First-principles data

* BaZnAsF (space group P4/nmm), self-trapped hole (STH): r2SCAN meta-GGA (remark: no self-trapped carrier was found) trapping energy 0.00 eV
* ScSe (space group Cmcm): r²SCAN+rVV10 calculated 1L band gap 0.00 eV
* Y₂ZnSe₄ (space group Fd3̄m), v_Se, growth conditions giving the lowest defect formation energy: r²SCAN+rVV10 with HSE06 band edges (remark: further charges may be stable) defect formation energy at the valence band maximum (q = +2) -0.46 eV, defect formation energy at the valence band maximum (q = +1) 0.54 eV, defect formation energy at the valence band maximum (q = 0) 1.59 eV
* Ge₂S₃ (space group Pnma), F_S, growth environment most conducive to this defect, lattice site 4c (0.03, 0.25, 0.4): r²SCAN+rVV10 with HSE06 band edges (remark: further charges may be stable) formation energy with the Fermi level at midgap 0.28 eV
* Ta₄Co₅As₅ (space group I4̄), Te_As, growth environment most conducive to this defect, lattice site 2c (0, 0.5, 0.25): r²SCAN with HSE06 band edges formation energy with the Fermi level at midgap 0.20 eV
* Y2WO6 (space group P212121), F on O's site, site 4a at 0.08 0.84 0.03, in the growth that favours it most: r²SCAN with HSE06 band edges formation energy with the Fermi level at midgap -0.69 eV
* RhAsO₄ (space group I4₁md), (101) facet, terminated by a half layer of As over O, from the bulk band edges: r2SCAN meta-GGA ionization potential (IP) 6.40 eV
* SrRhF₆ (space group P1̄), (011̄) facet, terminated by F over F and F: r2SCAN meta-GGA E_surf 0.25 J m-2
* Bi3AsS6 (space group P21/m), (001) surface, ending in S over Bi, from the bulk band edges: HSE06 hybrid DFT electron affinity 4.64 eV
* CaPd2Ge2 (space group I4/mmm), (001) surface, ending in Ca over Ge and, on the other side, ending in Ge over 2 Pd: r2SCAN meta-GGA mean specific surface energy 1.07 J m-2, average isotropic surface stress (positive = tensile) 0.1 N/m
* FeB-type NdPt, (100) facet, terminated by Nd over Pt: r2SCAN meta-GGA work function Φ 2.26 eV
* Er(OH)₂Cl (space group P2₁/m): r²SCAN+rVV10 (remark: 4f levels left out) layer exfoliation energy 50.6 meV/Å^2, layer exfoliation energy (ΔE_exf) 91 meV atom⁻¹, single-layer ionisation potential 7.62 eV, E_vac − E_CBM (monolayer) 2.60 eV, layer thickness z_max − z_min from atomic coordinates 5.29 angstrom
* HfNb₂C₂ (space group Immm), v_Hf⁰, at the Hf-rich extreme: r2SCAN meta-GGA formation enthalpy 5.96 eV
* SrLaAgTe₃ (space group Cmcm), (011) facet, terminated by Ag over Te: r²SCAN+rVV10 E_surf 0.52 J m-2
* Y6In2O (space group Fm-3m), (110) surface, ending in half a plane of Y over Y2In2O: r2SCAN meta-GGA mean of the two principal surface stresses (tension positive) 0.7 N/m
* Sr₂CoWO₆ (space group P2₁/c), (010) facet, terminated by O over O: r²SCAN+U calculated forbidden gap width at the crystal surface 2.44 eV
* CaCuO2 (space group P4/mmm), (001) surface, ending in half a plane of Ca over CuO2: r2SCAN meta-GGA (remark: The ionisation energy lies outside the usual range, so it may be wrong) on-site magnetic moment μ of the outermost Cu atoms 0.47 Bohr magnetons
* Y₂Mo₄O₁₅ (space group P2₁/c), Hᵢ: r²SCAN with HSE06 band edges (remark: further charges may be stable) zero-phonon energy for hole capture at a centre of charge 0 2.94 eV, relaxation energy for hole capture in charge state 0 1.13 eV, average vibrational quantum for hole capture by a center of charge 0 87 meV, Huang–Rhys factor S (lower bound, hole capture, q = 0) 13.0, classical hole capture barrier from the configuration coordinate diagram (initial charge 0) 0.72 eV, luminescence peak if a centre of charge 0 captures a hole radiatively 1.81 eV
* CoSnZr (space group I4/mcm), random alloy: r2SCAN meta-GGA mean magnitude of ms(Co) inside atomic spheres 0.95 Bohr magnetons, mean magnitude of ms(Zr) inside atomic spheres 0.06 Bohr magnetons
* BaSi4O9 (space group P321), N on O's site, site 6g at 0.11 0.79 0.33: r²SCAN with HSE06 band edges (remark: further charges may be stable) number of unpaired spins in charge state +2 1, number of unpaired spins in charge state 0 1, number of unpaired spins in charge state -1 0.00
* ordered Ga₀.₂₅Al₀.₇₅P (space group P4̄3m), v_P: r²SCAN with HSE06 band edges (remark: further charges may be stable) number of unpaired spins in charge state +3 0.00, number of unpaired spins in charge state +1 0.00, number of unpaired spins in charge state 0 1, number of unpaired spins in charge state -1 0.00
* Ti₀.₅V₁.₅O₃ (space group C2/c), statistically disordered mixed crystal: r²SCAN+U average V–O bond length 2.05 angstrom, average Ti–O bond length 2.00 angstrom
* KPO₃ (space group P2₁/c), Na_K, Wyckoff 4e, fractional coordinates (0.23, 0.08, 0.88), defect formation energy minimized over allowed chemical potentials: r²SCAN with HSE06 band edges defect formation energy at the valence band maximum (q = 0) 0.06 eV
* LaCF (space group C2/m), (100) surface, ending in half a plane of La over F: r2SCAN meta-GGA work function Φ 1.67 eV